Computed values

Crystal & Space group & Case & Functional & Remark & Result \\
\hline
Cu2Mg & Fd-3m & neutral copper vacancy (V_Cu), Cu-rich limit, 24-atom supercell & vdW-DF2 & doubtful: it includes the strain energy of another functional's geometry & formation energy 0.68 eV \\
L10 PdCu & P4/mmm & - & PW91 & doubtful: it includes the strain energy of another functional's geometry & energy of mixing from Pd and Cu in the Fm-3m structure -95.83 meV/atom \\